Calculated properties

When NaLaHfZrO6 (Cm, #8) is calculated with DFT (PBEsol) (remark: doubtful: the cell and its end members may not have kept one structure), the excess enthalpy over a mechanical mixture of Imm2 NaLaZr2O6 and Imm2 NaLaHf2O6 is 0.076 meV/atom.